Simulation summary

## IrBaO3 in P63mc
DFT-HSE06 results
calculated energy band gap: 0.00 eV
observed: IrBaO3 (9R, C2/m): optical gap 0.15 eV (single crystal, approximate, gap opening below the 180 K magnetic transition)

## GaZn3Ba(100) in I4mm, t_film = 6.7 Å
HSE12s results
remark: doubtful
N(E) within ~0.2 eV of EF: 0.569 states/eV per atom

## Au4SiGeO6 in P1
GW (G0W0 from PBEsol) results
50th-percentile optical transition energy: 7.343 eV

## AuPd2Fe(110) in P4/mmm, t_film = 5.9 Å
DFT-HSE06 results
calculated energy band gap: 0.00 eV

## GaHf2C in P63/mmc
DFT-PBEsol results
average volume per atom: 15.9 Å3/atom

## In4NPAs2 in Pmm2
DFT-r2SCAN results
formation energy per atom: -0.21 eV atom⁻¹

## Ga4In2TeS3Se2 in Cm
HSE06+D3(BJ) results
calculated energy band gap: 1.87 eV

## BiSb5SeTe8 in Cm, sheet, 2 layers
r2SCAN+D3(BJ) results
remark: doubtful
ionisation energy: 4.87 eV

## Ti4Zr2HfN7 in R3m, B_N defect (site 7 of 7), 14.3% B substitution
DFT-HSE06 results
N(E) within ~0.4 eV of EF: 0.284 states/eV per atom

## monoclinic GeO2 in P21/c, (001) surface, 7.0 Å film
HISS results
electron affinity: 4.50 eV

## Al2AuTi3(010) in Cmmm, t_film = 5.9 Å
r2SCAN+SOC results
N(E) within ~0.2 eV of EF: 1.278 states/eV per atom

## AuMg2BaSi in I4mm
r2SCAN+rVV10 results
remark: doubtful: it includes the strain energy of another functional's geometry
formation energy per atom: -0.54 eV atom⁻¹

## CdNa2SiS4 in I-42m
AM05 results
average volume per atom: 20.7 Å3/atom

## Co2PtNi2, (10-11) film, about 9 Å thick (on the ordered crystal's own axes)
DFT-r2SCAN results
N(E) within ~0.2 eV of EF: 0.930 states/eV per atom
DOS spin polarization near EF: -65.91 %
maximum atom-resolved spin moment: 2.113 μB

## Ta4N5 in I4/m
PET-MAD-S 1.6 (machine-learned potential) results
formation energy per atom: -1.28 eV atom⁻¹

## Al2InAs3(100) in Pmn21, t_film = 8.2 Å
DFT-PBEsol results
surface energy per unit area: 0.68 J/m^2

## Mg4Ra4Sb3PH4 in P3m1
SCAN0 results
remark: doubtful: it includes the strain energy of another functional's geometry
mixing enthalpy with respect to P3m1 RaMgPH and P3m1 RaMgSbH: 5.567 meV atom⁻¹

## Cu2AuPd5 in I4/mmm, V_Au⁰ defect, 32 atoms per supercell
vdW-DF2 results
N(E) within ~0.4 eV of EF: 0.875 states/eV per atom

## Ta2Hf2C3N in Pmmm, Ta_Hf⁰ defect (next to 4 C and 2 N), 32 atoms per supercell, pure elements as reference
DFT-HSE06 results
remark: doubtful: it includes the strain energy of another functional's geometry
formation energy E_f: 1.24 eV

## FeVF6 in R-3, Mn_Fe defect, substitution level 1/4
DFT-r2SCAN results
total spin magnetic moment of the cell: 12.94 μB
maximum atom-resolved spin moment: 4.337 μB

## CdLiRbS2 in C2/m
DFT-r2SCAN results
average electron effective mass: 0.29 m_0

## AlNiRuNb in F-43m
DFT-HSE06 results
N(E) within ~0.2 eV of EF: 0.672 states/eV per atom
avg. Fermi velocity vF: 3.969 10⁵ m/s

## orthorhombic CuSrO2, Pd_Cu defect, substitution level 1/8
DFT-PBEsol results
N(E) within ~0.4 eV of EF: 0.183 states/eV per atom

## TlRbI2 in R3m, Pb_Tl defect, substitution level 1/7
EV93 results
total spin magnetic moment of the cell: 0.998 μB
maximum atom-resolved spin moment: 0.305 μB

## ScCsS2 in R3m
DFT-HSE06 results
average volume per atom: 25.9 Å3/atom

## stibnite (Sb2S3), Ge_S defect (2-fold site), substitution level 1/24
DFT-HSE06 results
remark: doubtful: it includes the strain energy of another functional's geometry
energy of substitution: 1.42 eV

## InNb8 in I4/mmm
DFT-PBEsol results
lowest q = 0 optical phonon frequency ν_opt (minus sign if imaginary): 87.05 cm^-1

## Sr2SbBr(101) in I41/amd, t_film = 5.8 Å
DFT-r2SCAN results
ionisation energy: 3.15 eV

## ScNaGe2O6(001) in C2/c, t_film = 10.7 Å
DFT (LDA) results
remark: doubtful: it includes the strain energy of another functional's geometry
surface energy per unit area: 1.36 J/m^2

## Pt7Au2 in P-31m
EAM (force field) results
single-crystal elastic constant C44: 36.43 GPa
Poisson's ratio (Voigt–Reuss–Hill average): 0.398
polycrystalline longitudinal elastic wave velocity vl: 3.578 km s⁻¹
polycrystalline shear wave velocity: 1.475 km s⁻¹
Debye temperature from elastic constants: 196.5 K

## MgScPdNi in F-43m, neutral Sc-on-Mg antisite, 32-atom cell
AM05 results
N(E) within ~0.4 eV of EF: 0.625 states/eV per atom

## Nb5S2 in I4/mmm
MACE-MPA-0 (machine-learned potential) results
G_Hill: 48.79 GPa
E_VRH: 125.7 GPa
single-crystal elastic constant C11: 240.1 GPa
single-crystal elastic constant C12: 81.62 GPa
single-crystal elastic constant C13: 46.74 GPa
single-crystal elastic constant C33: 121.3 GPa